Simulation summary

1. MgTaRu2 (space group Fm-3m, cubic): r2SCAN meta-GGA electronic DOS in a window of about ±0.4 eV centered on the Fermi energy 0.695 states/eV per atom
2. AgZn2Ga (space group R3m): GGA-PBEsol electronic DOS in a window of about ±0.4 eV centered on the Fermi energy 0.282 states/eV per atom